* monoclinic O3Y2 (space group #11): r²SCAN elastic constant (C11) 257 GPa, elastic constant (C12) 66.3 GPa, elastic constant (C13) 112 GPa, elastic constant (C22) 281 GPa, elastic constant (C23) 88.1 GPa, elastic constant (C33) 294 GPa
* rhombohedral Ca2Y2Zn3 (space group #166): r²SCAN elastic constant (C11) 74.3 GPa, elastic constant (C12) 33.8 GPa, elastic constant (C13) 18.7 GPa, elastic constant (C33) 56.6 GPa, elastic constant (C44) 26.6 GPa, elastic constant (C14) -1.1 GPa
* YMnGeO5 (space group P-1): r2SCAN+U elastic constant (C45) 12.0 GPa, elastic constant (C46) 6.7 GPa, elastic constant (C56) -12.3 GPa
* monoclinic Hf2Se6Zr (space group #12): r2SCAN+rVV10 elastic constant (C11) 40.5 GPa, elastic constant (C12) 16.8 GPa, elastic constant (C13) 37.5 GPa, elastic constant (C22) 120 GPa, elastic constant (C23) 17.0 GPa, elastic constant (C33) 55.9 GPa
* BaCuMgSe3 (space group Cmcm): r²SCAN elastic constant (C44) 16.7 GPa, elastic constant (C55) 15.3 GPa, elastic constant (C66) 30.0 GPa
* orthorhombic Rh2Ti3V (space group #65): r²SCAN elastic constant (C11) 281 GPa, elastic constant (C12) 151 GPa, elastic constant (C13) 130 GPa, elastic constant (C22) 286 GPa, elastic constant (C23) 127 GPa, elastic constant (C33) 250 GPa
* orthorhombic As3Pd3Sr2 (space group #71): r²SCAN elastic constant (C44) 38.5 GPa, elastic constant (C55) 38.7 GPa, elastic constant (C66) 32.1 GPa
* monoclinic BiCa2O6Pd (space group #14): r²SCAN elastic constant (C44) 65.6 GPa, elastic constant (C55) 43.8 GPa, elastic constant (C66) 74.8 GPa, elastic constant (C15) -1.4 GPa, elastic constant (C25) 6.5 GPa, elastic constant (C35) -0.4 GPa
* monoclinic BiCa2NiO6 (space group #11): r2SCAN+U elastic constant (C46) 0.0 GPa
* tetragonal AlGa6Mg (space group #123): r²SCAN elastic constant (C11) 92.9 GPa, elastic constant (C12) 28.2 GPa, elastic constant (C13) 50.7 GPa, elastic constant (C33) 114 GPa, elastic constant (C44) -4.0 GPa, elastic constant (C66) 8.3 GPa
* orthorhombic EuHfS3 (space group #62): r²SCAN elastic constant (C44) 31.6 GPa, elastic constant (C55) 50.9 GPa, elastic constant (C66) 48.9 GPa
* tetragonal O6Rh2U (space group #136): r²SCAN elastic constant (C11) 253 GPa, elastic constant (C12) 209 GPa, elastic constant (C13) 183 GPa, elastic constant (C33) 382 GPa, elastic constant (C44) 59.7 GPa, elastic constant (C66) 179 GPa
* Mg2InGa6 (space group Immm): r²SCAN elastic constant (C11) 82.0 GPa, elastic constant (C12) 22.1 GPa, elastic constant (C13) 43.3 GPa, elastic constant (C22) 95.7 GPa, elastic constant (C23) 44.9 GPa, elastic constant (C33) 116 GPa
* triclinic PtC10N2H8Cl2F2 (space group #2): r2SCAN+rVV10 elastic constant (C45) 2.4 GPa, elastic constant (C46) 0.1 GPa, elastic constant (C56) -1.3 GPa
* NbFe2B (space group Cmcm): r²SCAN elastic constant (C11) 328 GPa, elastic constant (C12) 166 GPa, elastic constant (C13) 146 GPa, elastic constant (C22) 428 GPa, elastic constant (C23) 94.6 GPa, elastic constant (C33) 352 GPa
* trigonal Al8CaMg3 (space group #156): r²SCAN elastic constant (C11) 108 GPa, elastic constant (C12) 46.4 GPa, elastic constant (C13) 45.3 GPa, elastic constant (C33) 103 GPa, elastic constant (C44) 30.1 GPa, elastic constant (C14) 2.9 GPa